We ran r2SCAN on orthorhombic Sr₃Sn₂S₇ (space group Pbam, No. 55) and found that its bulk over shear modulus is 1.70, its longitudinal sound speed is 4.50 km/s, its transverse sound speed is 2.58 km/s, its mean sound speed is 2.87 km/s, its Debye temperature is 293 K and its minimum lattice thermal conductivity is 0.63 W/(m K). We ran r2SCAN on Ti2NiPd (space group Pm) and found that its states at the Fermi level per eV per atom of its element (Ti 3d) is 1.09, its states at the Fermi level per eV per atom of its element (Ni 3d) is 0.50 and its states at the Fermi level per eV per atom of its element (Pd 4d) is 0.18. We ran r2SCAN on tetragonal Sc₂Mg₃AgAu₂ (space group P-4m2, No. 115) and found that its width of hyperbolic range is 0.00 eV and its mean interband ε2 from 800 to 2500 nm is 38. When tetragonal Gd₂Pd₂O₅ (space group P4₂/m, No. 84) is calculated with r2SCAN, the electrons per atom (filled shells, O 2p) is 4.9 and the band centre from the valence band top (filled shells, O 2p) is -3.51 eV. When monoclinic Co₂Ga₉ (space group P2₁/c, No. 14) is calculated with r2SCAN, the electrons per atom (filled shells, Co 3d) is 8.0, the band centre from the Fermi level (filled shells, Co 3d) is -2.02 eV, the electrons per atom (filled shells, Ga 4s) is 1.1, the band centre from the Fermi level (filled shells, Ga 4s) is -6.33 eV, the electrons per atom (filled shells, Ga 4p) is 2.0 and the band centre from the Fermi level (filled shells, Ga 4p) is -4.44 eV. We ran r2SCAN on monoclinic U₂Re₂C₃ (space group C2/m, No. 12) and found that its elastic constant (C11) is 367 GPa, its elastic constant (C12) is 137 GPa, its elastic constant (C13) is 147 GPa, its elastic constant (C22) is 311 GPa, its elastic constant (C23) is 45.2 GPa and its elastic constant (C33) is 270 GPa. We ran r2SCAN on Sc5TiAs6 (space group C2/m) and found that its field gradient Vzz (Ti) is 0.19 ×10²¹ V/m², its field gradient's asymmetry (Ti) is 0.18, its quadrupole coupling size (Ti) is 1.15 MHz and its highest NQR line (Ti) is 0.246 MHz. We ran r2SCAN on monoclinic Sc₂Mo₄Ga₃C₃ (space group C2/c, No. 15) and found that its computed band gap is 0.00 eV. When rhombohedral TiNb₂Te₄Se₂ (space group R3m, No. 160) is calculated with r2SCAN+rVV10, the log moment slope with log volume is 1.12 and the hydrostatic bulk modulus is 31.7 GPa. When hexagonal SrCu₃Ga₂ (space group P6/mmm, No. 191) is calculated with r2SCAN, the plasma frequency is 5.36 eV, the rms Fermi velocity is 6.26 ×10⁵ m/s, the resistivity times mean free path is 12.8 ×10⁻¹⁶ Ω m², the lowest plasma frequency is 4.49 eV, the highest plasma frequency is 6.77 eV and the resistivity times mean free path along best axis is 9.87 ×10⁻¹⁶ Ω m². We ran r2SCAN on tetragonal Ti₄CoIn₃ (space group P4/mmm, No. 123) and found that its nearest neighbours (Ti–Co) is 2.59 Å, its nearest neighbours (In–In) is 2.98 Å and its nearest neighbours (Ti–Ti) is 2.98 Å. When rhombohedral RbCeIn₂I₆ (space group R3, No. 146) is calculated with r2SCAN+U, the electron density of states mass is 29 m_e, the effective density of conduction states at 300 K is 3.9e+21 per cm³, the distance to the next conduction band of its spin is 0.00 eV, the distance to the conduction bottom of the other spin is 0.89 eV, the hole mass is 0.86 m_e and the hole density of states mass is 0.76 m_e.